Computed values

* α-LiSiNO, neutral Li-on-Si antisite defect, supercell size: 32 atoms: GGA-PBE net spin magnetization integrated over the cell 3 μB, largest on-site spin moment 0.515 μB
* Ga2AlAs3 [P21], neutral Ga-on-Al antisite, 24-atom cell, from the pure elements: GGA-PBEsol energy of formation 0.26 eV
* Ba2BiSbO4Cl2 [Amm2, no. 38], neutral Bi-on-Ba antisite defect (site 2 of 2), supercell size: 30 atoms: GGA-PBEsol (remark: doubtful: the moment doesn't fit the electron count, so bands are partly filled on this k-mesh) net spin magnetization integrated over the cell 0.674 μB, largest on-site spin moment 0.116 μB
* RuMnO4 [Cmmm], (010) surface, 9.6 Å film: GGA-PBE (remark: doubtful: the cells may be in different spin or electronic states, so their differences needn't come from the stated change) surface energy γ 0.83 J m⁻²
* CoPtSi2 [Pmn2_1, no. 31], neutral Co-on-Si antisite defect (site 1 of 2), vs. pure elements, 32 atoms/cell: PET-OMat-S (machine-learned potential) energy of formation 2.12 eV
* SrHfCu10 [P6/mmm, no. 191], neutral missing Cu atom (site 3 of 3), vs. pure elements, 36 atoms/cell: r²SCAN energy of formation 0.15 eV
* InGaPAs [Pmn21]: PW91 calculated minimum direct energy gap 0.252 eV
* Ca4HfZr3S12 [Pm, no. 6]: GGA-PBEsol E_form -1.82 eV/atom